Calculated properties

compound; symmetry; case; functional; remark; result
MgCr4S8; R3m; +4.5% uniaxial strain along [11-20]; SevenNet-l3i5 (machine-learned potential); doubtful; "E_strained − E_unstrained 7.976 meV/atom; uniaxial stress σ (positive in tension) 3.072 GPa"
TiVW2; P2/m, no. 10; -; PET-OMat-S (machine-learned potential); -; E_f -0.03 eV per atom